Computed values

* PbSnO2, atomically thin sheet, biaxial strain ε∥ = +4%: PET-MAD-S 1.6 (machine-learned potential) energy relative to the unstrained cell 26.08 meV/atom, mean in-plane stress, positive in tension 2.539 N/m
* WN2 in P63/mmc, +2.4% uniaxial strain along [0001], other dimensions held: DFT-PBE energy relative to the unstrained cell 15.74 meV/atom, uniaxial stress, positive in tension 21.64 GPa
* ordered Sn0.5Ge0.5 in I-4m2, biaxially strained by +2.4% in the (001) plane, cell otherwise fixed: GFN1-xTB (tight binding) energy relative to the unstrained cell 13.70 meV/atom, mean in-plane stress, positive in tension 2.964 GPa
* ordered ZnS0.5Se0.5 in P3m1, biaxially strained by +2.4% in the (0001) plane, cell otherwise fixed: DFT-PBEsol energy relative to the unstrained cell 11.36 meV/atom, mean in-plane stress, positive in tension 3.653 GPa
* P-AuBr, (001) biaxial strain, ε = -0.8%: rev-vdW-DF2 energy relative to the unstrained cell 0.409 meV/atom, mean in-plane stress, positive in tension -0.334 GPa
* epsilon-TiH2 in I4/mmm, (001) biaxial strain, ε = -0.8%: PET-OMAD-S (machine-learned potential) energy relative to the unstrained cell 0.000 meV/atom, mean in-plane stress, positive in tension 0.074 GPa
* xenotime YPO4 in I41/amd, +2.25% shear strain between [100] and [001]: PET-MAD-S 1.6 (machine-learned potential) energy relative to the unstrained cell 1.450 meV/atom, shear stress 1.730 GPa
* ordered SrHf0.5Ti0.5O3 in P4/mmm, +2.4% axial strain along [001] at fixed cross-section: DFT-PBEsol energy relative to the unstrained cell 7.218 meV/atom, uniaxial stress, positive in tension 7.581 GPa
* Ba2In2O5 in Ima2, uniaxially strained by +0.5% along [001]: MACE-MPA-0+D3(BJ) (machine-learned potential) energy relative to the unstrained cell 0.154 meV/atom, uniaxial stress, positive in tension 0.565 GPa
* BiSbSeTe2, atomically thin sheet, biaxial strain ε∥ = +1.5%: WC energy relative to the unstrained cell 3.601 meV/atom, mean in-plane stress, positive in tension 1.163 N/m
* ordered Hf0.5Ti0.5STe0.25Se0.75, atomically thin sheet, uniaxial ε = +0.75% along the shortest lattice translation: DFT-r2SCAN energy relative to the unstrained cell 0.393 meV/atom, uniaxial stress, positive in tension 0.524 N/m
* ordered Sn0.25Ge0.75 in R3m, (11-20) biaxial strain, ε = -1%: GFN1-xTB (tight binding) energy relative to the unstrained cell 1.810 meV/atom, mean in-plane stress, positive in tension -1.055 GPa
* Cs2O in R-3m, -1% biaxial strain in the (0001) plane: DFT (LDA) energy relative to the unstrained cell 0.716 meV/atom, mean in-plane stress, positive in tension -0.397 GPa
* corundum-type Mg4Ta2O9 in P-3c1, (11-20) biaxial strain, ε = +1.5%: PET-OMat-S (machine-learned potential) energy relative to the unstrained cell 4.119 meV/atom, mean in-plane stress, positive in tension 3.880 GPa
* TiO2 in Pnma, -1.5% biaxial strain in the (001) plane: Buckingham (force field) (remark: doubtful: it relaxed to a cell whose proportions differ from the given one's by over 8%) energy relative to the unstrained cell 0.781 meV/atom, mean in-plane stress, positive in tension -0.648 GPa
* MgCdHg3ZnTe6 in P1, uniaxially strained by +1.2% along [010]: PET-OMAD-S (machine-learned potential) energy relative to the unstrained cell 0.541 meV/atom, uniaxial stress, positive in tension 0.441 GPa